[SCAN] Ti4MoCN4 in R3m: electronic DOS in a window of about ±0.2 eV centered on the Fermi energy = 0.405 states/eV per atom
[DFT (PBE)] PbGe2SnTe5 in P3m1: electronic DOS in a window of about ±0.2 eV centered on the Fermi energy = 0.501 states/eV per atom
[r2SCAN+D3(BJ)] Li2CuBi in Fm-3m: electronic DOS in a window of about ±0.2 eV centered on the Fermi energy = 0.299 states/eV per atom, average Fermi velocity = 7.415 10⁵ m/s
[DFT (PBEsol)] Hf2TiMoC4 in C2/m, -1% uniaxial strain along [010]: electronic DOS in a window of about ±0.2 eV centered on the Fermi energy = 0.343 states/eV per atom, strain energy per atom = 1.773 meV/atom, axial stress under uniaxial loading (tensile positive) = -4.832 GPa